Calculated properties

Calculations on Ge4IrPt3Ti4 (space group P-43m) with DFT (r2SCAN) yield a shear modulus of 54 GPa and a Young's modulus of 147 GPa.

With DFT (r2SCAN), we obtain for PbZn8Ge3O16 (space group P2) a volume of 10.9 Å³/atom.

Calculations on Sc4Zr9S24 (space group C2/m) with r2SCAN+rVV10 yield a density of 3.46 g/cm³, an energy above competing phases of 27 meV/atom and a cohesive energy of 5.79 eV/atom.

Calculations on the (10-10) surface of CuZr2N3 (space group P63/mmc) with DFT (r2SCAN) yield an ionization energy of 4.21 eV.

Calculations on a neutral nitrogen vacancy (Vac_N) in FeMn15N20V4 (space group P-4) (N-rich) with DFT (r2SCAN) yield a defect formation energy of 1.67 eV.

With r2SCAN+rVV10, we obtain for a (0 0 1)-oriented surface of magnesium carbonate (space group Pnma) a semilocal ionisation energy of 7.79 eV and a semilocal electron affinity of 2.63 eV.

Calculations on Ca8Ge9Mg7O32 (space group P1) with DFT (r2SCAN) yield a density of 3.78 g/cm³, an energy above competing phases of 36 meV/atom and a cohesive energy of 5.35 eV/atom.

With hybrid DFT (HSE06), we obtain for NNbOSr (space group P6_3mc) a theoretical band gap of 0.65 eV.

Calculations on AuBr32Ca16Cs15I16 (space group Cm) with r2SCAN0 yield a net moment of 0.00 μB/atom.

Calculations on F24MoP7Pt2 (space group R3m) with r2SCAN+rVV10 yield a volume of 15.1 Å³/atom.

Calculations on the (111) surface of Heusler Fe2TiSn (space group Fm-3m) with r2SCAN+rVV10 yield a surface energy of 2.25 J/m2.

Calculations on MgHf3Zn2Al18 (space group Pmm2) with DFT (r2SCAN) yield a bulk modulus of 99 GPa.